Calculated properties

compound & case & functional & remark & result \\
\hline
α-cristobalite SiO$_{2}$(101) with a single-silanol density of 4.9 nm⁻² & those unreacted O-H bonds that were held in place (5 per cell) around the step O-H* + InMe3 → O-InMe2* + CH4, 1.6 nm² cell & finite-field PBEsol & not checked against measurements; each bond is taken as a local mode & summed infrared intensity of their stretches (before the step, field normal to the surface) 35 km/mol \\
otherwise H-covered Si(110) & those unreacted Si-H bonds that were held in place (6 per cell) around the step GaCl3(g) → GaCl2* + Cl* (at two bonded surface atoms (bare Si and bare Si)), 1.3 nm² cell & finite-field PBEsol & not checked against measurements; each bond is taken as a local mode & summed infrared intensity of their stretches (before the step, field normal to the surface) 43 km/mol \\
aminated monoclinic HfO2(001), with 3.8 bridging NH2 and 3.8 bridging OH per nm² & those unreacted N-H bonds that were held in place (4 per cell) around the step N-H* + MoO2Cl2 → N-MoO2Cl* + HCl, 1.1 nm² cell & finite-field PBEsol & not checked against measurements; each bond is taken as a local mode & summed infrared intensity of their stretches (before the step, field normal to the surface) 8 km/mol \\
amorphous InGaZnO4 with 6.9 OH per nm² & those unreacted O-H bonds that were held in place (5 per cell) around the step O-Si(SiCl3)Cl2* + H2O → O-Si(SiCl3)Cl(OH)* + HCl (earlier: Si2Cl6 binds at O-H and loses Cl as HCl; SiCl3 = trichlorosilyl), 1.2 nm² cell & finite-field PBEsol & not checked against measurements; one small patch, and a learned potential made the glass; another conformer than in r2SCAN+rVV10; the product may have lower forms; each bond is taken as a local mode & summed infrared intensity of their stretches (after the step, field normal to the surface) 69 km/mol \\
surface-hydroxylated α-Al$_{2}$O$_{3}$(0001) with bridge-bonded OH at an areal density of 15.3 nm⁻² & those unreacted O-H bonds that were held in place (19 per cell) around the step O-MoCl4* + H2O → O-MoCl3(OH)* + HCl (earlier: MoCl5 binds at O-H and loses Cl as HCl), 1.4 nm² cell & finite-field PBEsol & not checked against measurements; each bond is taken as a local mode & summed infrared intensity of their stretches (before the step, field normal to the surface) 313 km/mol \\